- Ti4MnMoNi2 (space group P4/mmm): DFT (PBEsol) (remark: without LO-TO splitting) highest-frequency Γ mode without LO–TO splitting 329 cm^-1
- orthorhombic CoHfSi (space group Pnma), under biaxial strain of +2.4% in the (001) plane, other dimensions fixed: DFT (r2SCAN) near-Fermi-level density of states (DOS, window half-width ≈ 0.4 eV) 0.659 states/eV per atom, E(ε) − E(0) 20.82 meV atom⁻¹, average in-plane stress (tensile positive) 9.383 GPa
- C8H6BrN3O2 (space group P-1), +2.4% biaxial strain in the (001) plane: DD-r2SCANH calculated E_g 5.35 eV
- monoclinic ClF5Rb3Rh (space group Cm): Hartree-Fock calculated lowest direct bandgap 12.99 eV
- NiSn4 (space group P3121): hybrid DFT (HSE06) near-Fermi-level density of states (DOS, window half-width ≈ 0.4 eV) 0.365 states/eV per atom
- orthorhombic CoPd2 (space group Immm): MEAM (force field) (remark: without LO-TO splitting) highest-frequency Γ mode without LO–TO splitting 268 cm^-1
- trigonal Cu3In3Ni2Pd4 (space group P3m1): DFT (PBEsol) volume 14.4 A^3/atom
- CsNa4LiBi2 (space group P3m1): DFT (r2SCAN) volume 35.6 A^3/atom
- rhombohedral LaAlO3 (space group R-3c), +1.2% shear strain between [1-100] and [11-20]: PBEsol+D3(BJ) electron effective mass 0.62 m_0
- orthorhombic TiV2W (space group Immm), -1% (100) biaxial strain: HSE12s volume 14.6 A^3/atom
- monoclinic ordered Cd0.25Hg0.25Zn0.5Se0.125S0.875 (space group Pm), sheared by +4.5% between the [010] and [001] axes: DFT-LDA calculated E_g 0.66 eV
- hexagonal AuSnZr (space group P-6m2): PET-OMAD-S (machine-learned potential) frequency of the lowest Γ-point optical mode (negative values denote imaginary frequencies) 39.39 cm^-1
- triclinic Mg3N4PbSr (space group P1), Cm site ordering, fraction of unlike pairs = 36%: hybrid DFT (HSE06) volume 14.6 A^3/atom
- trigonal Co9FePt2 (space group P3m1): EAM (force field) volume 11.7 A^3/atom
- Sr2Ag4Si3 (space group I-4m2): DFT (r2SCAN) ΔH_f -0.27 eV per atom
- 1T-Se2V (space group P-3m1), under 0.5 GPa: r2SCAN+D3(BJ)+SOC near-Fermi-level density of states (DOS, window half-width ≈ 0.2 eV) 0.517 states/eV per atom, largest on-site spin moment 1.316 μ_B, magnitude of the largest atomic orbital magnetic moment 0.026 μ_B
- hexagonal CSnTi2 (space group P63/mmc), same cell size and shape as Ti2CGe: DFT (PBEsol) near-Fermi-level density of states (DOS, window half-width ≈ 0.2 eV) 0.392 states/eV per atom
- rhombohedral Cr2MnSe6Si (space group R3), +2% (0001) biaxial strain: MS-PBEl largest on-site spin moment 4.376 μ_B
- C3H12AlN (space group R3m): r2SCAN+rVV10 (remark: doubtful) electron effective mass 1.68 m_0
- tetragonal Fe2MnNi (space group P4/mmm), -0.8% (001) biaxial strain: DFT (PBEsol) (remark: doubtful) calculated E_g 0.00 eV
- monoclinic Cu2S5Y2Zn (space group Cm): DFT (r2SCAN) electron effective mass 0.59 m_0
- rhombohedral AgAl3Cu3 (space group R3m): SOGGA near-Fermi-level density of states (DOS, window half-width ≈ 0.2 eV) 0.330 states/eV per atom
- Zn4Se2STe (space group I-42m): TASK calculated E_g 2.83 eV
- rhombohedral F6KP (space group R-3), sheared by +1.8% between the [0001] and [11-20] axes: DFT (PBEsol) electron effective mass 0.62 m_0
- Zr2NbNi4Si4 (space group Imm2): DFT (r2SCAN) volume 13.8 A^3/atom
- tetragonal Be2Pb3S5 (space group I4/mmm): vdW-DF2 (remark: doubtful: it includes the strain energy of another functional's geometry) ΔH_f -0.56 eV per atom
- rhombohedral Fe3Ta2V (space group R-3m): DFT (r2SCAN) (remark: doubtful) near-Fermi-level density of states (DOS, window half-width ≈ 0.2 eV) 0.731 states/eV per atom, spin polarisation in the vicinity of the Fermi level 19.62 %, Hill shear modulus 103.2 GPa, Young's modulus (Voigt–Reuss–Hill average) 261.6 GPa, elastic stiffness coefficient c11 338.0 GPa, elastic stiffness coefficient c12 118.0 GPa
- rhombohedral AgCl3K (space group R-3c), -1.6% (0001) biaxial strain: DFT (r2SCAN) near-Fermi-level density of states (DOS, window half-width ≈ 0.2 eV) 0.258 states/eV per atom, E(ε) − E(0) 2.331 meV atom⁻¹, average in-plane stress (tensile positive) -0.854 GPa
- Ag3SeH (space group Pm-3m): DFT (PBEsol) ΔH_f 0.11 eV per atom
- monoclinic Ag2SSe3SiZn (space group Cm): B3LYP calculated lowest direct bandgap 2.234 eV
- GaGe (space group F-43m), on the lattice of SnGe: DFT (PBEsol) (remark: without LO-TO splitting) highest-frequency Γ mode without LO–TO splitting 138 cm^-1
- orthorhombic CaO4Sc2 (space group Pnma), +3% uniaxial strain parallel to [010]: DFT (PBEsol) calculated E_g 3.44 eV